With r²SCAN, we obtain for a random alloy of Cu2Hg0.25Fe0.75GeS4 [I-42m] a volume of 19 Å³/atom.

With r²SCAN, we obtain for the (100) surface of Ba(NO3)Cl [Pnma] (ending in Ba over O) an outer atoms move out from slab middle (Ba) of -0.15 Å.

With r²SCAN, we obtain for the Ga2Ni4La3(100) surface [C2/m] (top layer Ni, then La) a work function of 2.9 eV.

Calculations on an O_N center in Mg3CaSiN4 [I41/a] (16f site at (0.09, 0.42, 0.18)) with r2SCAN with HSE06 band edges yield an emission width at 300 K (hole capture at charge 0) of 0.68 eV.

Calculations on a Ge_W center in 2H-WS2 with r2SCAN+rVV10 with HSE06 band edges yield a transition level above valence band (0/-1) of 0.34 eV, a transition level below conduction band (0/-1) of 1.23 eV, a transition level above valence band (-1/-2) of 0.92 eV and a transition level below conduction band (-1/-2) of 0.66 eV.

Calculations on C7H11MnN2O4P [P21] with r2SCAN+rVV10 yield a formation energy of -0.6 eV/atom.

With HSE06, we obtain for the N_O-W_In complex in ZnGaInO4 [P2/m] (chemically ordered alloy) (remark: N_O–W_In(+7) has rearranged away from the named sites; N_O–W_In(+7) may not be converged; N_O(+5) may not be converged; W_In(+3) may not be converged) a binding energy (positive if they attract) (Fermi level at the valence band's top) of -2.61 eV.

With r2SCAN+rVV10, we obtain for a V_Ba[0] center in Ba3SiI2 [Fddd] (Wyckoff position 32h (0.11, 0.36, 0.22), in the Ba-rich limit) a unrelaxed formation energy of 3.03 eV and a change of net moment of 0.0 μB.

With HSE06, we obtain for the (001) surface of ZnSb2F12 [P-1] (ending in F over F, F and Sb, from the bulk band edges) an ionization potential of 12.4 eV.

With DD-RSH-CAM, we obtain for a S_Cl center in α-BeCl2 a transition level above valence band (+1/0) of 2.81 eV, a transition level below conduction band (+1/0) of 7.33 eV, a transition level above valence band (0/-1) of 5.07 eV and a transition level below conduction band (0/-1) of 5.08 eV.

Calculations on a N_O center in Zn2OS [I-42d] (in the growth limit that most favours this defect) with r2SCAN with HSE06 band edges yield a formation energy with Fermi level in mid gap of 1.90 eV.

With r2SCAN with HSE06 band edges, we obtain for Ca vacancy in CaZrV2O8 [I-4m2] (remark: further charges may be stable) a zero phonon line (electron capture at charge +3) of 2.75 eV, a relaxation energy (electron capture at charge +3) of 1.93 eV, a mean phonon energy (electron capture at charge +3) of 44 meV, a classical barrier to nonradiative capture (electron capture at charge +3) of 0.09 eV, an emission peak if radiative (electron capture at charge +3) of 0.82 eV and an emission width at 300 K (electron capture at charge +3) of 0.82 eV.